Within transition-state theory on HSE06-D3(BJ)//r2SCAN+rVV10, the reaction Ru(acac)2(CO)2 → Ru(acac)2(CO)* + CO (Ru(acac)2(CO)2 = bis(acetylacetonato)dicarbonylruthenium) at a full inhibitor layer of bis(dimethylamino)dimethylsilane (bound by SiMe2(NMe2)2 + H* → SiC4H12N* + C2H7N; 2.1 per nm²) on OH-terminated amorphous SiO₂ (4.1 OH nm⁻²) (1.45 nm² surface unit cell, gas-phase pressure of 10 Pa) (remark: not checked against measurements; one patch of a glass that a learned potential made; the slab has a lower form; with estimated vibrations) is found to have a log10 of the site-normalised net rate (s⁻¹) at 150 °C, parallel reactions not considered of -22.3, a log10 of the site-normalised net rate (s⁻¹) at 250 °C, parallel reactions not considered of -18.8 and a log10 of the site-normalised net rate (s⁻¹) at 350 °C, parallel reactions not considered of -16.4.

Within LC-ωPBE-D3(BJ)/SMD//B3LYP-D4, the aqueous Ge(OH)₃-OGeH₃ + F⁻ reaction (Ge–O cleavage, GeO₂ cluster model) (3 added explicit waters, c(etchant) = 1 mol/L, along the associative path) (remark: this method missed its lab check; the change with temperature is unreliable) is found to have a common logarithm of the transition-state theory (TST) rate per bond per second in 1 molar etchant at 80 °C of -0.8.

An In atom (bonded to 6 O at 2.10 to 2.37 Å; 2.9 Å from the defect's centre; 0.6 Å into the amorphous Al2O3 from the interface) at an O vacancy with added N (charge +2; spin moment 1 μB; 2.5 Å into the amorphous Al2O3 from the interface) in a stack of amorphous InGaZnO₄ capped with amorphous Al₂O₃ was studied in HSE06 ΔSCF (remark: atoms' shifts narrowly missed their lab check; one small model of the interface; the mean of any spin-split line; includes a wider rearrangement of the stack; atoms move off their sites; the band offset between the layers probably has the wrong sign), where its In 3d BE shift (reference: mean peak position inside the amorphous InGaZnO₄, defect absent) equals 0.88 eV.

the elementary step CH₂CNHCH* → CH₂CNHC* + H* at the Co/Si-terminated (100) surface of CoSi was studied in RPBE//rev-vdW-DF2 (remark: not checked against measurements), where its reaction energy at infinite separation of the adsorbed species equals 0.81 eV.

the gas-phase dissociation SiH3(dmae)⁺ (rearranged) → SiH3⁺ + dmae (dmae: 2-dimethylaminoethoxo) was studied in ωB97M-V//ωB97X-D3(BJ) (remark: not checked against measurements), where its 0 K dissociation energy equals 5.10 eV.

A C atom (bonded to 2 H and C, and to O of the surface) of intact adsorbed C2H4 on clean amorphous InGaZnO₄ surface (at a coverage of 0.86/nm²) was studied in HSE06 ΔSCF on r2SCAN+rVV10 geometries (remark: its lab check passed, but had no case like this; one small patch, and a learned potential made the glass; a bond of the surface opens), where its C 1s binding energy (referenced to the vacuum level of the adsorbate-free surface, calibrated to one measured line) equals 291.64 eV.

Within RPBE + harmonic transition-state theory on rescaled r2SCAN geometries and vibrations, H hopping between interstitial positions in W (Pm-3n, no. 223) (H₂ pressure of 1 bar, dilute-solution approximation, neglecting tunneling and compound formation) (remark: the same calculation in r2SCAN missed its lab check on activation energies) is found to have a log₁₀[Φ/(atoms m⁻¹ s⁻¹)] at 100 °C of 5.8, a log₁₀[Φ/(atoms m⁻¹ s⁻¹)] at 400 °C of 11.7 and a log₁₀[Φ/(atoms m⁻¹ s⁻¹)] at 800 °C of 14.5.

TiO₂ (anatase, 8 f.u.) with 4 of the O sites occupied by F and 1 of the Ti sites vacant (lowest-energy configuration found, relaxed to zero stress, space group P2, parent anatase axes with a ≤ b, single domain at 0 K and constant strain) was studied in LDA (remark: the same calculation in r2SCAN+rVV10 missed its lab check), where its lowest principal value of the static dielectric constant κ equals 19.9, its middle eigenvalue of the static dielectric tensor equals 43.4 and its largest eigenvalue of the static dielectric tensor equals 51.8.

Within PBEsol, the band of the Ge-Cl stretch of Cl bonded to Ge (one mode per cell) at the reacting site before the step H* + Cl* → HCl(g) (at the two atoms of one dimer (Si-H and Ge-Cl)) on otherwise uncovered (001) face of silicon in its 2×1 reconstruction (in-plane cell area of 2.4 nm²) is found to have a mean length of the bonds involved in the stretch of 2.191 Å.

Within optB88-vdW//rev-vdW-DF2, the COH/Mo(111) adsorption system (remark: the same calculation in rev-vdW-DF2 missed its lab check) is found to have a formation energy relative to CH₄(g), H₂O(g) and H₂(g) of 1.14 eV.

Within RPBE//rev-vdW-DF2, the reaction Ru(CH2CHCH2)2(cod)(g) + 6 HCHO(g) → Ru(s) + 7 C2H2(g) + 6 CO(g) + 10 H2(g) (cod: 1,5-cyclooctadiene) (remark: this method missed its lab check, putting depositions too far uphill) is found to have an E_elec(products) − E_elec(reactants) of 16.73 eV, a free energy of reaction, ΔG_r, at 200 °C and a partial pressure of 1 bar for each gas of 2.99 eV, a free energy of reaction, ΔG_r, at 300 °C and a partial pressure of 1 bar for each gas of 0.66 eV and a free energy of reaction, ΔG_r, at 400 °C and a partial pressure of 1 bar for each gas of -1.71 eV.

Within r2SCAN, the Σ31 (7-32)[11-2] symmetric tilt grain boundary in bcc Ta (remark: not checked against measurements) is found to have a W_sep (work of separation) of 4.53 J m-2.